{"formula": "amorphous Si3N4 with 4.3 NH2 and 4.3 NH per nm²", "case": "reaction C11H19O2* + H2O → Hthd + OH* at a full inhibitor layer of 2,2,6,6-tetramethyl-3,5-heptanedione (enol) (bound by Hthd + NH2* → C11H19O2* + NH3; 1.7 per nm²), 1.16 nm² cell, gas at 10 Pa", "xc": "transition-state theory on r²SCAN+rVV10", "remark": "this method missed its lab check on layers' densities and losses; its edge-sharing tetrahedra may be unusually reactive; one patch of a glass that a learned potential made; the slab has a lower form", "log10 of the reactive sticking coefficient at 250 °C": -10.2}
{"formula": "amorphous HfO2 with 6.7 OH per nm²", "case": "reaction O-[C4H12NSi]* + HfCp(OMe)3 → O-Hf(C5H5)(OMe)2* + [C4H12NSi]OMe (HfCp(OMe)3 = (cyclopentadienyl)trimethoxohafnium) at a full inhibitor layer of bis(dimethylamino)dimethylsilane (bound by SiMe2(NMe2)2 + H* → SiC4H12N* + C2H7N; 1.7 per nm²), 1.19 nm² cell, gas at 10 Pa", "xc": "transition-state theory on r²SCAN+rVV10", "remark": "not checked against measurements; a higher saddle may lie on the way; no saddle was found; one patch of a glass that a learned potential made; the products lie above the transition state; with estimated vibrations", "log10 of the reactive sticking coefficient at 250 °C": -10.1}
{"formula": "amorphous MoO3 with 4.1 OH per nm² (a model of molybdenum's native oxide), carrying the product of O-H* + MoOF4 → O-MoOF3* + HF", "case": "reaction MoOF3* + H2 → MoHOF2* + HF, 1.46 nm² cell, gas at 10 Pa", "xc": "transition-state theory on optB88-vdW//r²SCAN+rVV10", "remark": "not checked against measurements; from a constrained structure, not a true saddle; one patch of a glass that a learned potential made; the precursor's own reaction is doubtful; with estimated vibrations", "log10 of the reactive sticking coefficient at 250 °C": -14.9}
{"formula": "clean TiN(100)", "case": "reaction RuO4 → RuO3* + O* at a full inhibitor layer of iodoethane (bound by EtI → C2H5* + I*; 1.7 per nm²), less one molecule per cell,, surface cell area 1.78 nm², p = 10 Pa", "xc": "transition-state theory on r²SCAN+rVV10", "remark": "not checked against measurements; from a constrained structure, not a true saddle; its electronic state is in doubt; no saddle was found; with estimated vibrations", "log10 of the reactive sticking coefficient at 250 °C": 0.0}